Calculated properties

Within DFT-r2SCAN, the L12 Al3Sc(111) / 7 atomic planes of N-terminated rock-salt TaN(111) / L12 Al3Sc(111) junction (listed from the bottom up, matched at 4:13:4 surface cells, strained by up to 2.1%, each crystal's close-packed rows turned from the last one's by 14° then 14°, the two leads aligned) (remark: this method missed its lab check; an idealized interface) is found to have a lower-interface work of adhesion, Al3Sc/TaN of 1.63 J/m².
the (110) BCC V/(111) FCC Ir stack (from bottom to top, 15:14 cell coincidence, strain no more than 1.8%, close-packed rows aligned) was studied in DFT-PBEsol (remark: the same calculation in r2SCAN missed its lab check; an idealized interface), where its work of adhesion between lower V and upper Ir equals 6.50 J/m².